compound, symmetry, system, method, E_vac − E_F [eV]
rhombohedral Se3Sn2, "R-3m, No. 166", "sheet, 2 ML", PBEsol+D3(BJ), 4.91